DFT results

Crystal & Space group & Case & Functional & Remark & Result \\
\hline
IrO2 & P42/mnm & +1% biaxial strain in the (110) plane & SCAN & - & density of states within about 0.2 eV of the Fermi level 0.499 states/eV per atom \\
rhombohedral SnBiSbS$_{4}$ & R3m, #160 & using the SnBiSbSe$_{4}$ cell parameters & rev-vdW-DF2 & - & density of states within about 0.2 eV of the Fermi level 0.529 states/eV per atom \\
cubic Sb & Pm$\bar{3}$m, #221 & - & DFT-PBEsol & - & density of states within about 0.2 eV of the Fermi level 0.478 states/eV per atom; mean Fermi velocity 15.98 10⁵ m/s \\
cubic LiMg$_{2}$Zn & Fm$\bar{3}$m, #225 & - & rSCAN & - & density of states within about 0.2 eV of the Fermi level 0.241 states/eV per atom; mean Fermi velocity 11.42 10⁵ m/s \\
CoCu5 & P4/mmm & - & DFT-PBE & - & density of states within about 0.2 eV of the Fermi level 0.576 states/eV per atom; spin polarisation near the Fermi level -47.93 %; largest spin moment on one atom 1.653 μB \\
orthorhombic CdCO & I2$_{1}$2$_{1}$2$_{1}$, #24 & under biaxial strain of +1% in the (001) plane & DFT-PBEsol & doubtful & density of states within about 0.2 eV of the Fermi level 0.069 states/eV per atom \\
tetragonal LaZnSbS & P4/nmm, #129 & under biaxial strain of -3% in the (100) plane & DFT-PBE & doubtful & density of states within about 0.2 eV of the Fermi level 0.113 states/eV per atom \\
tetragonal Co$_{3}$Ir & P4/mmm, #123 & - & DFT (LDA) & - & density of states within about 0.2 eV of the Fermi level 1.382 states/eV per atom; mean Fermi velocity 2.925 10⁵ m/s; spin polarisation near the Fermi level -17.97 %; largest spin moment on one atom 1.708 μB \\